First-principles data

* rubidium hexafluororuthenate(V) (RbRuF6), slab cut parallel to the (11-20) plane, ~8 Å thick, outermost F replaced by Cl: DFT-HSE06 net magnetic moment μ 0.38 μB/atom
* Mg2Pt3Si [R-3m]: DFT-r2SCAN N(E) within ~0.4 eV of E_F 0.249 states/eV per atom
* CuPb2 [Fm-3m]: PET-OMat-S (machine-learned potential) isotropic shear modulus μ (Hill approximation) 11.46 GPa, isotropic Young's modulus in the Voigt–Reuss–Hill (VRH) scheme 31.42 GPa, C11 65.78 GPa, C12 28.02 GPa, C44 8.11 GPa, Poisson's ratio (Voigt–Reuss–Hill average) 0.371
* Fe5CoPt2 [I4/mmm], neutral Pt antisite on the Co site, 32-atom supercell: DFT-r2SCAN N(E) within ~0.4 eV of E_F 0.766 states/eV per atom, spin polarisation in the vicinity of the Fermi level -64.67 %, total spin magnetic moment of the cell 66.5 μB, highest spin magnetic moment among all atomic sites 2.987 μB
* Ca2Pd3Sb2(100) surface [C2/m], 9.9 Å thick film: DFT-PBEsol vacuum work function 3.68 eV
* Mn2CoSi [Pmmm], Ni at the Si position, 1 out of 8: DFT-PBEsol N(E) within ~0.4 eV of E_F 0.872 states/eV per atom, spin polarisation in the vicinity of the Fermi level 48.04 %, total spin magnetic moment of the cell 21.93 μB, highest spin magnetic moment among all atomic sites 2.438 μB
* Sr2NiSbO6 [Fm-3m]: optB88-vdW enthalpy of formation -2.15 eV per atom
* BaCuCrAs2 [I-4m2]: HISS N(E) within ~0.2 eV of E_F 0.264 states/eV per atom, spin polarisation in the vicinity of the Fermi level 99.99 %, highest spin magnetic moment among all atomic sites 3.512 μB
* WPt2 [Cmcm], (001) surface, 11.3 Å film: DFT-r2SCAN surface energy 2.10 J/m2
* Cd2Hg5Te7 [I-4m2], Tl at the Hg position (site 1 of 3), 1 out of 10: r2SCAN+SOC (remark: doubtful: it includes the strain energy of another functional's geometry) ΔE_sub 0.48 eV
* BaRh2Sb(11-20) surface [R-3m], 9.0 Å thick film: v2-sregTM vacuum work function 3.39 eV
* HfTa2Se6 [C2/m], freestanding sheet, layer number N = 1: HISS computed energy gap 0.00 eV